At the ωB97M-V/SMD//B3LYP-D4 level, the aqueous cleavage of the Si-N bond of SiF2-NH in the ring SiF2NH(SiH2NH)3 (a cluster model of silicon nitride) by water (helped by H3PO4) (3 further explicit waters, etchant at 1 mol/L, associative path) (remark: this method missed its lab check) shows a relative electronic energy of the product complex (separated reactants set to zero) of -127.5 kJ/mol.

According to ωB97M-V/SMD//B3LYP-D4, the aqueous cleavage of the Si-N bond of SiF3-N(SiH3)2 (a cluster model of silicon nitride) by H3PO4 (2 further explicit waters, etchant at 1 mol/L, associative path) (remark: this method missed its lab check) has a relative electronic energy of the product complex (separated reactants set to zero) of -84.6 kJ/mol.

At the ωB97M-V/SMD//B3LYP-D4 level, the aqueous cleavage of the In-P bond of In(OH)2(H2O)-PH2 (a cluster model of InP) by HF (4 further explicit waters, etchant at 1 mol/L, a path on which the metal first binds the new group) (remark: this method missed its lab check; includes the metal's uptake of water; the metal may hold too few waters) shows a relative electronic energy of the product complex (separated reactants set to zero) of -72.1 kJ/mol.

According to ωB97M-V/SMD//B3LYP-D4, Si–H bond cleavage in SiH(OH)2-H by OH⁻ in aqueous solution (3 further explicit waters, etchant at 1 mol/L, associative path) (remark: this method missed its lab check) has a relative electronic energy of the product complex (separated reactants set to zero) of -141.6 kJ/mol.

At the ωB97M-V/SMD//B3LYP-D4 level, HF2⁻ attack on SiH(OSiH3)2–OSiH3 (molecular model of HSQ) in water with cleavage of the Si–O bond (3 further explicit waters, etchant at 1 mol/L, associative path) (remark: this method missed its lab check) shows a relative electronic energy of the product complex (separated reactants set to zero) of -69.3 kJ/mol.

According to ωB97M-V/SMD//B3LYP-D4, the aqueous cleavage of the Si-O bond of Si(OH)3-OC2H5 (a cluster model of deposited SiO2) by water (helped by H3PO4) (3 further explicit waters, etchant at 1 mol/L, associative path) (remark: this method missed its lab check) has a relative electronic energy of the product complex (separated reactants set to zero) of -57.7 kJ/mol.